{"formula": "VTl2F4", "sg": "I4/mmm", "case": "+0.8% biaxial strain in the (001) plane", "xc": "PBEsol", "atomic volume [Å³ per atom]": 16.8}
{"formula": "CaZnSbH", "sg": "R-3m", "xc": "N12", "atomic volume [Å³ per atom]": 20.3}
{"formula": "ordered PbSe0.5Te0.5", "sg": "R-3m", "xc": "PET-OMAD-S (machine-learned potential)", "atomic volume [Å³ per atom]": 30.9}
{"formula": "LaScPt2Zn", "sg": "I-4m2", "case": "+3% biaxial strain in the (001) plane", "xc": "r2SCAN+SOC", "atomic volume [Å³ per atom]": 21.3}